DFT results

1. orthorhombic dicobalt silicide, (001) face: DFT-r2SCAN work function Φ 4.61 eV
2. B2 TiBe, (211) face: DFT-PBEsol work function Φ 3.81 eV
3. CuTi₅S₁₀ (copper titanium sulfide) (P1̄), (011̄) face: DFT-r2SCAN work function Φ 5.12 eV
4. TaOs₃ intermetallic (Pm3̄m), (111) face: DFT-r2SCAN work function Φ 5.00 eV
5. FeNi5P (P4/mmm), (101) surface: DFT-r2SCAN work function Φ 4.33 eV
6. HfZn3 (Pm-3m), (111) surface: DFT-r2SCAN work function Φ 3.77 eV
7. Co₁₃Ni₂ intermetallic (P1̄), (001) face: DFT-r2SCAN work function Φ 4.91 eV
8. MnNiAs (manganese nickel arsenide) (Pnma), (112) face: DFT-r2SCAN work function Φ 4.44 eV
9. MgNiGe (magnesium nickel germanide) (Pnma), (301) face, no spin: DFT-r2SCAN work function Φ 4.08 eV
10. YCu₄Al intermetallic (Cmmm), (201) face: DFT-r2SCAN work function Φ 4.01 eV
11. Heusler Cu₂TiIn (Fm3̄m), (210) face: DFT-r2SCAN work function Φ 4.24 eV
12. MgPt₇ intermetallic (Fm3̄m), (110) face: DFT-r2SCAN work function Φ 5.03 eV
13. Ti₃MoRh intermetallic (Cmcm), (151) face: DFT-r2SCAN work function Φ 4.37 eV
14. Pt₄Si (platinum silicide) (P4/nmm), (113) face: DFT-r2SCAN work function Φ 5.49 eV
15. TaW₃ intermetallic (Immm), (112) face: DFT-r2SCAN work function Φ 4.77 eV
16. MnGaGe (manganese gallium germanide) (P4/nmm), (100) face: DFT-r2SCAN work function Φ 4.21 eV
17. Mn₄Fe₂Ga₃ intermetallic (P3̄m1), (112̄0) face: DFT-r2SCAN work function Φ 4.47 eV
18. Mn₃P (manganese phosphide) (I4̄), (001) face: DFT-r2SCAN work function Φ 4.28 eV
19. Ru₂TiGe (ruthenium titanium germanide) (Fm3̄m), (311) face: DFT-r2SCAN work function Φ 3.62 eV
20. RhAl₂ intermetallic (Fd3̄m), (111) face: DFT-r2SCAN work function Φ 3.77 eV
21. CoNi intermetallic (R3̄m), (022̄1) face: DFT-r2SCAN work function Φ 4.70 eV
22. Fe₇Co₂ intermetallic (P3̄m1), (123̄3) face: DFT-r2SCAN work function Φ 4.18 eV
23. PtP₂ (platinum diphosphide) (C2/c), (100) face: DFT-r2SCAN work function Φ 5.32 eV
24. B2 cobalt aluminide (Pm3̄m), (110) face: DFT-r2SCAN work function Φ 4.99 eV
25. BaMn2Ge2 (I4/mmm), (105) surface: DFT-r2SCAN work function Φ 3.00 eV
26. CaIn2SnN4 (I-42m), (100) surface: DFT-r2SCAN work function Φ 3.69 eV
27. NiAs-type chromium(II) selenide (P6₃/mmc), (101̄0) face: DFT-r2SCAN work function Φ 4.78 eV
28. NiAs-type platinum monobismuthide, (202̄1) face: DFT-r2SCAN work function Φ 4.43 eV
29. Pr₂Ni₃Ge₅ (praseodymium nickel germanide) (Ibam), (010) face, no spin: DFT-r2SCAN work function Φ 4.10 eV
30. Ti4Os3Be (P4/mmm), (110) surface: DFT-r2SCAN work function Φ 4.70 eV
31. Zr₂Fe₃Si (zirconium iron silicide) (P6₃/mmc), (101̄0) face: DFT-r2SCAN work function Φ 3.87 eV
32. Gd₃Pd₄Zn₄ intermetallic (Immm), (121) face: DFT-r2SCAN work function Φ 3.78 eV